rhombohedral ULa3K3S8 (R-3m, No. 166) by r²SCAN+rVV10 -> ab-plane hole mass 2.2 m0
(NH4)2Cu3(PO3F)4 (P21/c) by r²SCAN+rVV10 -> m_h* (∥ b) 4.8 m0, hole effective mass along [001] 20 m0
PtF4 (Cmce) by r²SCAN+rVV10 -> hole effective mass along [100] 3.8 m0, hole effective mass along [001] 8.0 m0
monoclinic SnBeRbCl5 (C2/c, No. 15) by r²SCAN+rVV10 -> effective hole mass along a direction tilted 3° from the c axis 0.58 m0, m_h* (∥ b) 1.8 m0, m_h* (3° from a*) 3.4 m0
triclinic PbBi6O20P4 (P-1, No. 2) by r2SCAN -> m_h* (12° from a*) 3.6 m0, effective mass of holes in a direction inclined at 22° to [01−1] 3.9 m0, effective mass of holes in a direction inclined at 11° to [011] 9.6 m0
tetragonal WCs3F7 (P4/mbm, No. 127) by r²SCAN+U -> hole effective mass along [001] 16 m0
rhombohedral AuBa2O2Br (R-3m, No. 166) by r²SCAN+rVV10 -> ab-plane hole mass 5.3 m0
rhombohedral IrRaF6 (R-3, No. 148) by r2SCAN -> ab-plane hole mass 24 m0, hole effective mass along [001] 15 m0
orthorhombic SnCdMgO4 (Imma, No. 74) by r2SCAN -> m_h* (∥ b) 0.84 m0, hole effective mass along [001] 5.2 m0, hole effective mass along [100] 8.5 m0
hexagonal Y2CS (P6_3/mmc, No. 194) by r2SCAN -> ab-plane hole mass 0.63 m0, hole effective mass along [001] 0.48 m0
orthorhombic perrhenic anhydride (P2_12_12_1, No. 19) by r²SCAN+rVV10 -> hole effective mass along [100] 4.1 m0, m_h* (∥ b) 22 m0, hole effective mass along [001] 22 m0
Li3RaSb2 (C2/m) by r²SCAN+rVV10 -> m_h* (∥ b) 0.28 m0, hole effective mass along [001] 0.66 m0, hole effective mass along a* 4.5 m0
orthorhombic HgLaRbSe3 (Cmcm, No. 63) by r²SCAN+rVV10 -> m_h* (∥ b) 1.3 m0, hole effective mass along [100] 1.3 m0, hole effective mass along [001] 3.0 m0
orthorhombic CuDyS2 (Pnma, No. 62) by r2SCAN -> m_h* (∥ b) 0.68 m0, hole effective mass along [001] 1.4 m0, hole effective mass along [100] 2.2 m0
orthorhombic AgC3O4N (Pbca, No. 61) by r2SCAN -> hole effective mass along [001] 1.5 m0, m_h* (∥ b) 1.7 m0, hole effective mass along [100] 5.2 m0
Rb2AgSc3F12 (R-3m) by r2SCAN -> ab-plane hole mass 40 m0, hole effective mass along [001] 16 m0